First-principles data

Task: estimate the MACE-MPA-0 (machine-learned potential) result for Nb5WC3 [P3m1, No. 156] (remark: without LO-TO splitting).
Answer: ω_max(Γ) 562 1/cm

Task: estimate the B1WC result for PbAl2O4 [P6322].
Answer: calculated minimum direct band gap 4.547 eV

Q: What does r²SCAN give for Li2TlSbBr6 [R-3, No. 148]?
A: The average volume per atom is 33.1 Å³/atom.

Q: What does rVV10 give for HfTeSe [C2/m, No. 12]?
A: The lowest optical phonon frequency at Γ (imaginary shown as negative) is 52.33 1/cm.

Q: What does GGA-PBEsol give for Ag2HgSiS4 [I-42m, No. 121] (remark: doubtful)?
A: The ε(0) is 13.9.

Task: estimate the GGA-PBEsol result for W2NiAl3 [R-3m, No. 166].
Answer: elastic modulus C33 473.5 GPa, elastic modulus C44 137.7 GPa, ν (Hill average) 0.224, longitudinal wave speed c_L in a polycrystal 6.178 km/s, shear sound speed (polycrystalline) 3.684 km/s and Debye characteristic temperature from elastic data 509.6 K

Task: estimate the SevenNet-l3i5 (machine-learned potential) result for Pt2Ni4Al3Ge3 [I4/mmm, No. 139] (remark: doubtful: it relaxed to a cell whose proportions differ from the given one's by over 8%).
Answer: enthalpy of formation -0.47 eV per atom

Task: estimate the r2SCAN+D3(BJ) result for Sr2ZnTe2F2 [P-4m2, No. 115] (+3.6% biaxial strain parallel to (100), zero out-of-plane strain).
Answer: relative permittivity ε_r (electronic contribution, averaged over directions) 5.124 and directionally averaged long-wavelength refractive index 2.264

Task: estimate the vdW-DF3-opt1 result for tin diselenide [R-3m, No. 166] (P = 1.5 GPa) (remark: without LO-TO splitting).
Answer: ω_max(Γ) 240 1/cm

Task: estimate the GGA-PBEsol result for HgGeSb2 [R-3m].
Answer: enthalpy of formation 0.10 eV per atom

Q: What does rVV10 give for ordered Hf0.25Zr0.75 [Pmm2, No. 25]?
A: The DOS within ~0.2 eV of E_F is 1.016 states/eV per atom.

Q: What does GFN1-xTB (tight binding) give for Cu4LiI5 [R-3m]?
A: The Hill-averaged shear modulus G_H is 27.68 GPa, the Hill-averaged Young's modulus is 72.18 GPa, the elastic modulus C11 is 99.12 GPa, the elastic modulus C12 is 43.05 GPa and the elastic modulus C13 is 44.10 GPa.